ZnYTlS3 in Cmcm; r2SCAN meta-GGA; formation energy: -1.44 eV/atom
IrRhLa2Ge4 in Amm2; r2SCAN meta-GGA; interband ε2 (3 eV): 9.8; interband ε2 (5 eV): 9.3
CoSc2Ge2 in C2/m; r2SCAN meta-GGA; electrons per atom (filled shells, Ge 4p): 3.2; band centre from the Fermi level (filled shells, Ge 4p): -3.19 eV
Ta3NpK2O12 in R-3m; r2SCAN meta-GGA; hole mass (in the ab plane): 4.4 m_e; hole mass (along c): 1.6 m_e